crystal & symmetry & case & method & result \\
\hline
Al$_{2}$SeS & #187 & biaxial ε$_{∥}$ = +2.25%, (0001) plane & PBE+D3(BJ) & lowest optical phonon at the zone centre (negative if imaginary) 27.61 cm⁻¹; mean electronic relative permittivity 6.290 \\
ZrMoN$_{2}$ & #166 & - & GGA-PBEsol & lowest optical phonon at the zone centre (negative if imaginary) 126.7 cm⁻¹ \\